HISS gives Zr4MnFe3 in P4/mmm a volume of 15.9 Å^3/atom.

r2SCAN meta-GGA gives Sr$_{2}$CaNBi in P4/mmm, tetragonal a volume of 26.9 Å^3/atom.

HSEsol gives CsBaSb in P6$_{3}$/mmc, hexagonal a volume of 40.5 Å^3/atom.

DFT (PBEsol) gives CuNiZn2Ge in P2/m (1 + 1 superlattice) a volume of 13.7 Å^3/atom.